Calculated properties

HSE06 ΔSCF on r2SCAN+rVV10 geometries run on C-type (bixbyite) In2O3(111) without adsorbates, C atom (bonded to 3 H and C; one of 2 alike) of intact adsorbed acetylacetone (enol), adsorption density 0.56 nm⁻² (remark: not checked against measurements; at best metastable, as a reacted form is lower) finished: core-level C 1s binding-energy shift (relative to C bonded to 3 H and C in gaseous Hacac, a mean over 2 such atoms) = -1.41 eV